Calculated properties

| formula | space group | functional | result |
|---|---|---|---|
| ZnGeSe₂ | P3m1 | vdW-DF3-opt1 | hole mass (harmonic mean over directions) 0.542 m_e |
| Na3TaSe3S | Cm | HSE06 | hole mass (harmonic mean over directions) 1.732 m_e; shear modulus (Hill average) 5.69 GPa; Young's modulus (Hill average) 15.64 GPa; highest zone-centre vibration of the computed cell 415.3 cm⁻¹; energy of mixing from Na3TaS4 and Na3TaSe4 in the I-42m structure -0.006 meV/atom; Poisson's ratio (Hill average) 0.375 |